Computed values

rhombohedral ReNa<sub>2</sub>I<sub>6</sub> in R-3, No. 148, 2D slab, 1L by PBE0@PBE → valence band maximum below the vacuum level 7.35 eV
ZrO2 in P42/nmc, (100) surface, 5.4 Å film by PBE → CBM depth below vacuum 2.31 eV [expt.: ZrO2 (phase not stated): electron affinity 2.5 eV]
KYS2 in R-3m, (11-20) surface, 4.1 Å film by r2SCAN → CBM depth below vacuum 2.01 eV
tetragonal thallium indium selenide, (1 0 1) facet, 7.8 Å thick film by PBE (remark: doubtful: it includes the strain energy of another functional's geometry) → surface energy γ 0.37 J m-2
orthorhombic ZrHf<sub>3</sub>O<sub>8</sub> in Amm2, No. 38, neutral Hf vacancy (VHf) (site 1 of 2), simulation box of 24 atoms by PBE0@PBE → calculated widest DOS gap near the Fermi level E<sub>F</sub> 2.986 eV, calculated electronic gap between occupied and empty levels 2.572 eV, net μ<sub>spin</sub> per cell 4 μ_B, maximum spin magnetic moment on a single atom 0.439 μ_B
trigonal ZnCdSeTe in P3m1, No. 156, (11-20) facet, 4.3 Å thick film by PBE → surface energy γ 0.10 J m-2
TlBi in F-43m, (110) surface, 14.5 Å film by PET-OMat-S (machine-learned potential) (remark: doubtful: the cells may differ in a second way, such as a distortion that only some of them made, so their differences needn't come from the stated change) → surface energy γ 0.18 J m-2
rhombohedral Ga<sub>2</sub>NAs in R3m, No. 160 by r2SCAN → mean density of states in a window of roughly ±0.2 eV centred on E<sub>F</sub> 0.113 states/eV per atom
monoclinic Zr<sub>4</sub>SrBa<sub>3</sub>O<sub>12</sub> in Pm, No. 6 by PBE → average distance between Sr and its 8 nearest neighbours 2.843 Å, average distance between Ba and its 8 nearest neighbours 2.894 Å
monoclinic SiGe in Cm, No. 8, neutral Si vacancy (VSi) (site 6 of 6), simulation box of 36 atoms by PBEsol → average outward movement of the atoms coordinating the defect site -0.210 Å, largest displacement of a host atom 0.398 Å
Mg3ZnO4 in P3m1, (11-20) surface, 8.2 Å film by WC (remark: doubtful: it includes the strain energy of another functional's geometry) → surface energy γ 1.42 J m-2
orthorhombic PbAg<sub>2</sub>GeS<sub>4</sub> in Aem2, No. 39 by PBEsol → a-axis length 7.138 Å, lattice parameter b 7.551 Å, c-axis lattice parameter 14.07 Å, ρ<sub>calc</sub> 5.464 g/cc, mean NN distance 2.353 Å, average distance between Ge and its 4 nearest neighbours 2.256 Å